{"formula": "rhombohedral GaGeTe", "sg": "R-3m, rhombohedral", "measured": "density 5.3 g/cm³ (rhombohedral, directly measured, below X-ray density)", "xc": "PBE", "density [g/cm³]": 4.81, "energy above competing phases [meV/atom]": 1, "cohesive energy [eV/atom]": 3.17}
{"formula": "monoclinic BiV2O6 (bismuth vanadium oxide)", "sg": "C2/m, monoclinic", "xc": "r²SCAN", "density [g/cm³]": 6.27, "energy above competing phases [meV/atom]": 60, "cohesive energy [eV/atom]": 5.42}
{"formula": "hexagonal EuThF6 (europium thorium fluoride)", "sg": "P-6m2, hexagonal", "xc": "r²SCAN", "density [g/cm³]": 7.53, "energy above competing phases [meV/atom]": 27, "cohesive energy [eV/atom]": 5.95, "states at Fermi level [per eV per atom]": 1.04}
{"formula": "orthorhombic Zr3B4 (zirconium boride)", "sg": "Immm, orthorhombic", "xc": "r²SCAN", "density [g/cm³]": 6.20, "energy above competing phases [meV/atom]": 38, "cohesive energy [eV/atom]": 6.85, "states at Fermi level [per eV per atom]": 0.41}
{"formula": "cubic NpOs2 intermetallic", "sg": "Fm-3m, cubic", "xc": "r2SCAN+rVV10", "density [g/cm³]": 17.64, "energy above competing phases [meV/atom]": 995, "cohesive energy [eV/atom]": 6.52, "states at Fermi level [per eV per atom]": 1.40}
{"formula": "hexagonal Pa3NbSb5 (protactinium niobium antimonide)", "sg": "P63/mcm, hexagonal", "xc": "r2SCAN+rVV10", "density [g/cm³]": 10.39, "energy above competing phases [meV/atom]": -5, "cohesive energy [eV/atom]": 5.20, "states at Fermi level [per eV per atom]": 0.72}
{"formula": "TiRh2Be", "sg": "P4/mmm", "xc": "r²SCAN", "density [g/cm³]": 8.57, "energy above competing phases [meV/atom]": 47, "cohesive energy [eV/atom]": 5.65, "states at Fermi level [per eV per atom]": 0.27}
{"formula": "hexagonal TiMo4B15 (titanium molybdenum boride)", "sg": "P-62m, hexagonal", "xc": "PBE", "density [g/cm³]": 5.98, "energy above competing phases [meV/atom]": 330, "cohesive energy [eV/atom]": 6.31, "states at Fermi level [per eV per atom]": 0.33}
{"formula": "rhombohedral Cs5GdO4 (cesium gadolinium oxide)", "sg": "R3, rhombohedral", "xc": "PBE", "density [g/cm³]": 4.45, "energy above competing phases [meV/atom]": 56, "cohesive energy [eV/atom]": 3.54}
{"formula": "tetragonal Cl5Cs2IPd", "sg": "I4mm, tetragonal", "xc": "r2SCAN+rVV10", "density [g/cm³]": 4.15, "energy above competing phases [meV/atom]": 24, "cohesive energy [eV/atom]": 2.98}
{"formula": "tetragonal YbHfTa2Ge2 (ytterbium hafnium tantalum germanide)", "sg": "P4mm, tetragonal", "xc": "r²SCAN", "density [g/cm³]": 12.18, "cohesive energy [eV/atom]": 5.87, "states at Fermi level [per eV per atom]": 1.093}
{"formula": "CsKFe2S4", "sg": "C2", "xc": "r²SCAN", "density [g/cm³]": 3.24, "energy above competing phases [meV/atom]": 133, "cohesive energy [eV/atom]": 3.77}